BiLi9Sb2 [Immm] / DFT (PBEsol) / average bond length from Bi to its 8 closest atoms: 2.862 angstrom
BiSc3As4O16 [P2] / r2SCAN meta-GGA / average bond length from Bi to its 8 closest atoms: 2.439 angstrom / average bond length from Sc to its 8 closest atoms: 2.283 angstrom